r2SCAN+rVV10 gives triclinic C$_{20}$H$_{13}$N$_{3}$OS (No. 2) a m$_{h}$* along [110] of 1.6 m0 and a hole effective mass at 14 degrees from the direction perpendicular to the ab plane of 21 m0.